DFT results

[r²SCAN+U] Cu5V2O8 in P21/c (remark: the magnetic order is undecided): largest atomic moment = 0.59 μB, magnetisation = 0.06 T, lead of parallel spins over the best other order = 0.0 meV per magnetic atom
[Boltzmann equation in PET-OMat, on a structure that the potential relaxed and DFT didn't] CeHf7O16 in P2, temperature: 300: mean lattice thermal conductivity at 300 K by the Boltzmann equation in a learned potential = 5.87 W/(m K), lattice thermal conductivity in its best direction at 300 K by the Boltzmann equation in a learned potential = 6.63 W/(m K), lattice thermal conductivity in its worst direction at 300 K by the Boltzmann equation in a learned potential = 4.59 W/(m K), ratio of the best direction's lattice thermal conductivity to the worst's at 300 K by the Boltzmann equation in a learned potential = 1.44, mean lattice thermal conductivity with one isotope of each element at 300 K by the Boltzmann equation in a learned potential = 5.89 W/(m K), mean width of the phonons, as a share of their frequency, at 300 K by the Boltzmann equation in a learned potential = 1.84 %